Computed values

| Compound | Space group | System | Theory | Remark | on-site IFC of H (softest axis) [eV/Å²] | H self-force constant in the principal direction of intermediate stiffness [eV/Å²] | on-site force constant of H along the stiffest direction [eV/Å²] |
|---|---|---|---|---|---|---|---|
| 4H-SiC | P63mc | H on C's site, 4H polytype, quasi-cubic (k) C site, charge +1, H relaxed off the site | r2SCAN | - | 2.4 | 3.1 | 11.3 |
| zinc oxide | - | H-for-O substitution (HO), q = +1 | r2SCAN | rough, as an atom is too loosely held to be harmonic | 1.7 | 2.5 | 2.5 |
| zinc-blende boron phosphide | - | H-for-P substitution (HP), charge q = 0, with off-site relaxation of H | PBEsol | from a small supercell, whose images affect the defect strongly | 2.4 | 2.4 | 22.8 |
| cubic boron nitride | - | H-for-N substitution (HN), q = +2 | r2SCAN | - | 3.9 | 3.9 | 5.2 |
| baddeleyite-type hafnium oxide | - | H-for-O substitution (HO), threefold-coordinated O site, +1 charge state | HSE06 | - | 2.1 | 4.7 | 7.1 |
| aluminum arsenide | - | H-for-As substitution (HAs), neutral charge state, relaxed off-site H, interstitial-vacancy-like configuration | PBEsol | - | 1.3 | 1.5 | 5.0 |
| zinc-blende InP | F-43m | interstitial H, charge -1 | r2SCAN | rough, as an atom is too loosely held to be harmonic | 1.8 | 2.3 | 2.6 |
| diamond (carbon) | - | interstitial H (H_i), q = -1 | r2SCAN | - | 7.6 | 7.6 | 20.7 |